Q: What does TASK give for BaGe3Te4 (Pm) (+0.75% biaxial strain in the (100) plane)?
A: The m_e* is 0.35 m0.

Q: What does PBEsol give for β-tridymite SiO₂ ([11̄00]–[0001] shear strain: +3.6%)?
A: The m_e* is 0.58 m0.
As measured, SiO2 (amorphous) has an electron mass of 0.5 m_e (film, tunnelling effective mass, thermally grown thin oxide, Fowler-Nordheim tunnelling).

Q: What does LMBJ give for Cs₂Se₅ (C2/m)?
A: The m_e* is 0.59 m0.

Task: estimate the r²SCAN+rVV10 result for Y₃SbO₆ (R3̄).
Answer: m_e* 2.67 m0